Task: estimate the RPBE on r2SCAN geometries result for Al_i in trimolybdenum silicide (Mo3Si) in #223 (remark: not checked against measurements; it pushes an atom of Si off its site).
Answer: heat of solution of Al from bulk aluminum 5.53 eV

Task: estimate the transition-state theory on r2SCAN+rVV10 result for one In adatom at the A step of Ir(111), the step with a square microfacet (remark: this method missed its lab check on barriers).
Answer: per-path rate constant for hopping along the foot of the step at 25 °C 4500 s⁻¹, per-path rate constant for hopping along the foot of the step at 100 °C 270000 s⁻¹, per-path rate constant for hopping along the foot of the step at 250 °C 2.9e+07 s⁻¹ and per-path rate constant for hopping along the foot of the step at 400 °C 3.9e+08 s⁻¹

Q: What does PBE0-D3(BJ)/SMD//B3LYP-D4 give for the aqueous oxidation of the Ge-H bond of Ge(GeH3)3-H (a cluster model of germanium) by H2O2 with HF (3 further explicit waters, etchant at 1 mol/L, its parts already together, one-step oxidation) (remark: this method missed its lab check; B3LYP-D4 and ωB97M-V disagree, so the saddle may be misplaced; ωB97M-V's barriers for Ge and SiGe are far above those from measured etch rates)?
A: The Gibbs free energy of activation ΔG‡ at 25 °C for the greatest climb from the reactants or any previously reached minimum is 108.6 kJ/mol and the log10 of the reaction rate per bond in 1/s from the Eyring equation at 25 °C with the preassociated etchant complex at 1 M is -6.2.

Task: estimate the r2SCAN+rVV10 result for Nb6 adsorbed on single-layer 1T-HfS2 (without surface reaction) (remark: this method missed its lab check; rests on an intact structure that is metastable against reacting with the surface).
Answer: ΔE(upright or heaped − flat-lying) -1.13 eV

Q: What does ωB97M-V//ωB97X-D3(BJ) give for gaseous P(iPr)3 (name: triisopropylphosphine)?
A: The vertical IP is 7.92 eV.

Task: estimate the optB88-vdW//rev-vdW-DF2 result for the reaction Ni(iPr-dad)* → Ni(CH3CH(CH3)NCHCHNC(CH3)CH3)* + H* on Ni/Si-terminated NiSi(010) (axes b < a < c) (iPr-dad: 1,4-diisopropyl-1,4-diazabutadiene) (remark: the same calculation in rev-vdW-DF2 missed its lab check; the surface itself rearranges).
Answer: forward barrier Ea,fwd, referenced to the adsorbed reactant 0.61 eV

Task: estimate the HSE06-D3//r2SCAN+rVV10 result for BCl3 adsorbed on AlN(0001), with three F for every four top Al atoms (coverage 1.00 per nm², intact) (remark: not checked against measurements; the slab has an unscreened polarization field; a bond of the surface opens).
Answer: energy of adsorption, negative when adsorption is favorable -2.27 eV

Task: estimate the LDA on r2SCAN+rVV10 geometries result for a short-circuited TiN(111)/AlN(0001)/TiN(111) capacitor with a wurtzite film and Ti-terminated electrodes (8 cation planes thick, rock-salt TiN strained to fit the film, abrupt single-domain model, with 1 N added for each outermost cation at its top interface, polarized away from the top interface) (remark: not checked against measurements; an electrode reconstructed; sensitive to spin in the reference capacitor).
Answer: n-type Schottky barrier shift at the top interface with respect to the stoichiometric case 1.54 eV

Task: estimate the r²SCAN result for the (N_O–Li_Mg) defect complex in magnesia (MgO) in #225 (charge +3, Cs symmetry, local vibrational mode: the 2nd highest of 3, an asymmetric O-N-O stretch).
Answer: proportion of the vibrational mode's kinetic energy localised on the nitrogen of the defect 0.53, fractional contribution to the mode's kinetic energy from the larger contributor of 2 oxygen atoms 1.38 Å from the defect's nitrogen 0.17, fraction of the mode's kinetic energy on an O atom 1.38 Å from the defect's N (smaller fraction of 2 such atoms) 0.17, proportion of the vibrational mode's kinetic energy localised on the lithium of the defect 0.02 and angle of the mode eigenvector to a ⟨110⟩ axis at the defect's nitrogen atom 0 deg

Q: What does r2SCAN-D4/SMD//B3LYP-D4 give for aqueous-phase scission of the indium–oxygen bond in In(OH)2(H2O)-OIn(OH)2(H2O) (a molecular model for In2O3) by the H2PO4⁻ ion (explicit solvation by 3 further H2O, 1 mol dm⁻³ etchant, mechanism in which the metal first coordinates the new ligand) (remark: this method missed its lab check; includes the metal's uptake of water; the metal may hold too few waters; forms with a further bridge, which can be much lower, were left out)?
A: The ΔGRC relative to isolated reactants (T = 25 °C) is -82.8 kJ/mol, the activation free energy ΔG‡ from the isolated reactants to TS1 at 25 °C (H transfer with formation of the In-O bond) is -69.9 kJ/mol, the relative Gibbs energy ΔG of the intermediate (bond uncleaved, incoming non-water group bound to the metal, 25 °C, separated reactants as zero) is -112.9 kJ/mol, the Gibbs free energy of TS2 (In–O bond cleavage) relative to the separated reactants at 25 °C is -70.4 kJ/mol and the Gibbs free energy of the product complex relative to the separated reactants at 25 °C is -80.3 kJ/mol.

Task: estimate the RPBE-D3//r2SCAN+rVV10 result for SiH2Cl2 on the clean diamond(100)-(2×1) surface with symmetric dimers (coverage 0.99 per nm², reacted: split into SiHCl2 (on C) and H (on C), 1 Si-H bond opened) (remark: the same calculation in r2SCAN+rVV10 missed its lab check; other products may be lower).
Answer: E_ads for reactive adsorption from the gas phase (negative if exothermic) -3.77 eV

Task: estimate the r2SCAN ΔSCF on r2SCAN+rVV10 geometries result for a surface O atom (bonded to 3 La, and to Si of the adsorbate; 0.5 Å above the adsorbate-free surface's top heavy atom) beside reacted Si2H6 (split into SiH3 (on O) and SiH3 (on La)) on La2O3(0001) (hexagonal phase, clean surface) (adsorbed at an areal density of 0.83/nm²) (remark: its lab check passed, but had no case like this; the substrate's O line converged slowly; other products may be lower; a little less sure, as it converged slowly).
Answer: O 1s chemical shift referenced to the substrate's own O 1s line 2.31 eV and O 1s core-level shift from the substrate line (final-state part only) 0.91 eV

Q: What does HISS give for interstitial O near the interface of SiO2 on 4H-SiC(11-20) (0.0 Å into the amorphous SiO2 from interface 1, bonded to 3 Si at charge +2, bonded to 2 Si at charge -2) (remark: one site in one model; a metastable level in HSE06; the defect moves or rebonds away from this site; the same calculation in HSE06 missed its lab check)?
A: The defect level (-1/-2) above EV of 4H-SiC is 2.40 eV.

Task: estimate the ωB97M-V/C-PCM//B3LYP-D4 result for the reaction of Si(NH2)3-N(SiH3)2 (cluster model of silicon nitride) with H2O2 in water that cleaves the Si-N bond of the cluster while leaving the O-O bond of H2O2 intact (extra explicit waters: 3, etchant: 1 M, mechanism: associative, path: alternative to the lowest found) (remark: this method missed its lab check; ωB97M-V's Si-N barriers are far below those from measured etch rates).
Answer: Gibbs free energy of activation ΔG‡ at 25 °C for the greatest climb from the reactants or any previously reached minimum 85.1 kJ/mol

Task: estimate the r²SCAN result for an O vacancy near the amorphous SiO2/β-Ga2O3(-201) interface (6.1 Å into β-Ga2O3 from interface 2, site bonded to 4 Ga) (remark: one site in one model; not converged with the cell's size; an unsure charge correction; the same calculation in HSE06 missed its lab check).
Answer: Hubbard U of the defect level, U_eff, with q = +1 as the middle charge state -0.85 eV

Q: What does r2SCAN+rVV10 give for a bilayer of GaSe-type In2SeTe (Se-In-In-Te from the bottom) with its upper layer shifted 1/6 of the cell's long diagonal from AbbA AccA stacking (sites lettered from the bottom, anions in capitals, AbbA BaaB is at 1/3) (remark: not checked against measurements)?
A: The total energy relative to AbbA BaaB stacking is 57.51 meV per unit cell, the interlayer distance between facing atomic planes is 3.711 angstrom and the electrostatic potential difference (vacuum above minus vacuum below) is 555.6 mV.

Q: What does ωB97M-V/SMD//B3LYP-D4 give for neutral Si–N hydrolysis of SiF3-NHSiH3 (Si3N4 cluster model) in water (no extra explicit H2O, [etchant] = 1 M, associative mechanism) (remark: this method missed its lab check)?
A: The ΔE_elec of the reactant complex vs. separated reactants is -16.2 kJ/mol, the electronic energy change from the isolated reactants to the first TS (silicon–oxygen bond formation and hydrogen transfer) is 77.7 kJ/mol, the electronic energy of the adduct intermediate relative to the separated reactants is -68.5 kJ/mol, the second-step (Si–N bond scission) transition-state electronic energy relative to the reactants at infinite separation is -37.6 kJ/mol and the electronic energy of the product complex relative to the isolated reactants is -48.4 kJ/mol.

Task: estimate the r2SCAN + one-dimensional multiphonon theory with HSE06 coupling result for the (Si_N–Mg_Si) defect complex in β-silicon nitride in #176 (3-fold Si-coordinated N site, mean distance 1.73 Å, total magnetic moment 1 μB for q = 0 and 0 μB for q = -1, metastable configuration for q = 0) (remark: it has rearranged away from the named sites; such values missed their lab check badly, and real capture can be far faster).
Answer: electron-capture cross section of the 0 charge state at 300 K, direct multiphonon process 1e-19 cm²

Task: estimate the PW6B95-D3(BJ)//ωB97X-D3(BJ) result for the product complex of the gas-phase abstraction Mo((CH3)3CN)2Cl2 + H → Mo((CH3)3CN)2Cl + HCl (doublet) (remark: not checked against measurements).
Answer: relative enthalpy at 298 K (vs. separated reactants) -50.8 kJ/mol

Q: What does RPBE//r2SCAN+rVV10 give for the reaction CdCl* + F* + HCl(g) → CdCl2* + HF(g) at a top Cd atom (originally bonded to 7 F) on CdF2(111) (1.50 nm² surface cell) (remark: not checked against measurements)?
A: The reaction energy of ligand uptake is -0.48 eV.

Q: What does binary-encounter-Bethe (BEB) theory on G0W0 levels//ωB97X-D3(BJ) give for gaseous SF3 (name: sulfur trifluoride) (remark: not checked against measurements)?
A: The electron energy at the peak of the ionisation cross section is 108 eV.

Q: What does r²SCAN give for cleavage fracture on (110) planes in Cu-Pd compound CuPd in #221 (both surfaces Cu–Pd terminated, initial interplanar distance 2.11 Å at the cleavage plane) (remark: not checked against measurements)?
A: The ideal work of separation to form two surfaces relaxed with (1×1) periodicity is 3.26 J/m², the rigid W_sep (both faces together, unrelaxed) is 3.26 J/m², the ideal cleavage strength (rigid separation) is 23.2 GPa, the displacement jump at peak traction is 0.5 angstrom and the ideal work of separation per severed bond (no relaxation) is 0.32 eV.

Q: What does RPBE//rev-vdW-DF2 give for SiBrI adsorbed on Si-terminated ZrSi2(021) (axes c < a < b) (remark: the same calculation in rev-vdW-DF2 missed its lab check)?
A: The E_form using HBr, SiH4, HI and H2 gases as references is -1.75 eV.

Q: What does rev-vdW-DF2 give for an ordered monolayer of the sulfonic acid C18H38O3S (R-SO3H → RSO3* + H*, R = octadecyl, H* on a surface anion) on bare tetragonal SrTiO3(001), SrO-ended (coverage 2.2 molecules nm⁻², 2 per surface cell) (remark: not checked against measurements)?
A: The ΔE_rxn per molecule (vs uncoated surface + gas, negative if favourable) is -4.31 eV and the grafting energy per unit area from the vapour onto the ungrafted surface (negative = favourable) is -9.5 eV/nm².

Q: What does PBEsol + non-self-consistent spin-orbit coupling on rescaled r2SCAN geometries give for zirconium trialuminide (Al3Zr) in #139 (D0_23 structure)?
A: The bulk DOS at the Fermi level is 0.256 states/(eV atom).

Task: estimate the ωB97M-V/SMD//B3LYP-D4 result for Ti–N bond scission by HCl(aq) in the TiF3-NHTi(OH)3 cluster model of an oxidized Ti nitride surface (via initial addition of the incoming ligand to the metal, 1 M etchant as a preformed complex, 3 added explicit waters) (remark: this method missed its lab check; includes the metal's uptake of water; the metal may hold too few waters; forms with a further bridge, which can be much lower, were left out).
Answer: ΔE_elec of the reactant complex vs. separated reactants -176.3 kJ/mol, TS1 electronic energy relative to the free reactants (Ti-Cl bond forms) -145.5 kJ/mol, electronic energy of the pre-cleavage intermediate bearing a new non-water ligand on the metal, referenced to the free reactants -179.7 kJ/mol, second-step (Ti–N bond scission) transition-state electronic energy relative to the reactants at infinite separation -131.4 kJ/mol and electronic energy of the product complex relative to the isolated reactants -223.6 kJ/mol

Q: What does rev-vdW-DF2 give for the reaction Mo(NH3)(PF3)4* → Mo(NH2)(PF3)4* + H* on Mo/N-terminated β-Mo2N(001) (remark: this method puts whole depositions too far uphill)?
A: The ΔrE for separately adsorbed species is -1.74 eV.

Task: estimate the PBEsol ΔSCF on r2SCAN+rVV10 geometries result for a surface In atom (bonded to 4 O, and to F of the adsorbate; 1.2 Å below the adsorbate-free surface's top heavy atom) beside reacted MoF6 (split into F5MoO (with O from the slab, on In) and F (on In)) on fluorinated bixbyite In2O3(111), with 3.4 bridging F per nm² (coverage 0.56 per nm²) (remark: its lab check passed, but had no case like this; other products may be lower).
Answer: In 3d5/2 chemical shift referenced to the substrate's own In 3d5/2 line 0.42 eV

Q: What does HSE06 (partly with r2SCAN force constants) + T-matrix and Boltzmann transport give for P_Zn in sphalerite zinc(II) selenide (charge state +1, free-carrier scattering neglected) (remark: the same calculation in r2SCAN missed its lab check on dopants that give free carriers; the defect's scattering is probably a little low; from a small supercell, whose images affect the defect strongly; rough, as an atom is too loosely held to be harmonic)?
A: The threshold defect concentration (10% decrease in lattice thermal conductivity κ_lat, 300 K) is 1.9e+18 per cm³ and the threshold defect concentration (50% decrease in lattice thermal conductivity κ_lat, 300 K) is 5.7e+19 per cm³.

Q: What does transition-state theory with Eckart tunneling on ωB97M-V//ωB97X-D3(BJ) give for gas-phase ligand exchange between MoF5 and SiH2I2 to form MoF4I and SiH2FI (remark: not checked against measurements)?
A: The log10 of the high-pressure-limit rate constant (cm³ molecule⁻¹ s⁻¹) at 100 °C is -17.6, the log10 of the high-pressure-limit rate constant (cm³ molecule⁻¹ s⁻¹) at 200 °C is -17.2, the log10 of the high-pressure-limit rate constant (cm³ molecule⁻¹ s⁻¹) at 300 °C is -16.8 and the log10 of the high-pressure-limit rate constant (cm³ molecule⁻¹ s⁻¹) at 400 °C is -16.6.

Q: What does HISS give for N on O's site next to interstitial F in α-quartz SiO2 in P3221 (net spin 1 μB at charge -1 and 0 μB at charge -2) (remark: it has rearranged away from the named sites; the pair isn't bound at some charges)?
A: The ΔQ in the one-dimensional configuration coordinate diagram (-1/-2) is 12.40 amu^½ Å and the maximum atomic displacement between charge states -1 and -2 is 2.09 angstrom.

Q: What does r2SCAN ΔSCF on r2SCAN+rVV10 geometries give for an O atom (bonded to C, and to 2 W of the surface) of intact adsorbed RuCpEt(CO)2 on clean (110) surface of tungsten (adsorbed at an areal density of 0.88/nm²) (remark: not checked against measurements)?
A: The core-level O 1s binding-energy shift (relative to O bonded to C in gaseous RuCpEt(CO)2, after adding the adsorbate-free surface's work function) is -2.41 eV, the initial-state part of the O 1s shift (relative to O bonded to C in gaseous RuCpEt(CO)2, after adding the adsorbate-free surface's work function) is 0.66 eV and the final-state (screening) part of the O 1s shift (relative to O bonded to C in gaseous RuCpEt(CO)2, after adding the adsorbate-free surface's work function) is -3.07 eV.